First-principles data

YCsO$_{2}$ (space group P6$_{3}$/mmc, no. 194) / r2SCAN (remark: without LO-TO splitting) / highest-frequency Γ mode without LO–TO splitting 498 cm-1
Al2Te3 (space group Cc), at 1.5 GPa / r2SCAN (remark: without LO-TO splitting) / highest-frequency Γ mode without LO–TO splitting 367 cm-1